* amorphous In-Zn-O with In:Zn = 1:2, O atom (bonded to 2 In and 2 Zn at 1.99 to 2.21 Å), non-defective cell, melt-quench realization 5: DFT (r2SCAN) (remark: such values missed their lab check; a learned potential made the glass) ¹⁷O quadrupole coupling constant (C_Q) 2.88 MHz, asymmetry parameter η of the electric field gradient tensor 0.58
* clean monoclinic HfO2(001) surface, surface Hf atom (bonded to 5 O, and to C of the adsorbate; 0.8 Å below the adsorbate-free surface's top heavy atom) beside intact adsorbed AlMe3, at a coverage of 0.95/nm²: r²SCAN on r²SCAN+rVV10 geometries (remark: the surface is metastable, as it has a lower form; at best metastable, as a reacted form is lower) ground-state Bader charge of Hf 2.58 e, Hf Bader charge (core-hole state, incl. hole charge) 2.66 e